Computed values

Calculations on Zr3Fe2Zn3 [No. 189] with r2SCAN yield an electrons per atom (filled shells, Zr 4d) of 3.4, a band centre from the Fermi level (filled shells, Zr 4d) of -2.08 eV, an electrons per atom (filled shells, Fe 3d) of 6.8, a band centre from the Fermi level (filled shells, Fe 3d) of -2.47 eV, an electrons per atom (filled shells, Zn 3d) of 9.9 and a band centre from the Fermi level (filled shells, Zn 3d) of -7.35 eV.
With r²SCAN+U shifted to the HSE06 gap, we obtain for SrCr(PO4)2 [C2/m] a refractive index at long wavelengths of 2.00, an electronic permittivity of 3.99, a refractive index at 589 nm of 2.01, a birefringence at long wavelengths of 0.440, a birefringence at 589 nm of 0.391 and an onset of direct absorption at 1 per μm of 1.91 eV.
With r2SCAN, we obtain for TlAg(SO4)2 [No. 12] a volume of 14.0 Å³/atom.
With r²SCAN+rVV10, we obtain for Ca7As3N2 [No. 65] an interband ε2 (3 eV) of 5.4 and an interband ε2 (5 eV) of 10.
Calculations on K2Cr3As3 [No. 38] with r2SCAN yield a net magnetic moment of 0.33 μB/atom.
With r2SCAN, we obtain for Li2LaGdF8 [No. 82] a quadrupole coupling size (Gd) of 179 MHz and a highest NQR line (Gd) of 89.6 MHz.
Calculations on BiGaSnO5 [No. 15] with HSE06 yield a computed least direct gap of 3.16 eV, a computed band gap with spin-orbit coupling of 2.74 eV and a computed least direct gap with spin-orbit coupling of 2.74 eV.
With r²SCAN+rVV10, we obtain for P2TeSe6 [R3] a mean electron effective mass of 1.80 m_e.
Calculations on RbAg2NbBr8 [No. 2] with r²SCAN+rVV10 yield an electrons per atom (filled shells, Rb 4p) of 6.0, a band centre from the valence band top (filled shells, Rb 4p) of -10.39 eV, an electrons per atom (filled shells, Ag 4d) of 9.9, a band centre from the valence band top (filled shells, Ag 4d) of -2.72 eV, an electrons per atom (filled shells, Nb 4d) of 3.6 and an electrons per atom (filled shells, Br 4p) of 5.4.
Calculations on La2Pd2Cu [No. 12] with r2SCAN yield a mean Bader charge (La) of 1.45 e, a mean Bader charge (Pd) of -1.21 e and a mean Bader charge (Cu) of -0.48 e.
Calculations on Sc5RhZn4 [No. 123] with r2SCAN yield a reflectance (450 nm) of 43 %, a reflectance (550 nm) of 46 %, a reflectance (633 nm) of 49 % and a reflectance (650 nm) of 50 %.
With HSE06, we obtain for BaFe2O(BO3)2 [No. 155] a computed band gap of 4.60 eV.
Calculations on Sc6Sn2O [No. 164] with r2SCAN yield a log moment slope with log volume of 0.94 and a hydrostatic bulk modulus of 84.6 GPa.
Calculations on Ag2PbSnBr6 [No. 148] with r²SCAN+rVV10 yield a field gradient Vzz (Br) of 13.5 ×10²¹ V/m², a field gradient's asymmetry (Br) of 0.28, a quadrupole coupling size (Br) of 101 MHz and a highest NQR line (Br) of 51.2 MHz.
With r²SCAN+rVV10, we obtain for (H3O)Br·H2O [P21/c] an elastic constant (C44) of 8.1 GPa, an elastic constant (C55) of 6.3 GPa, an elastic constant (C66) of 9.7 GPa, an elastic constant (C15) of -0.9 GPa, an elastic constant (C25) of 0.0 GPa and an elastic constant (C35) of -3.7 GPa.
Calculations on FeCoB [No. 51] with r2SCAN yield a states at the Fermi level of 0.48 per eV per atom.